Simulation summary

ordered Cd₀.₂₅Zn₀.₂₅Hg₀.₅S₀.₂₅Te₀.₇₅ (space group Amm2, No. 38) (-0.8% equibiaxial strain in (001)) was studied in HSE06 hybrid DFT, where its calculated bandgap energy equals 0.66 eV.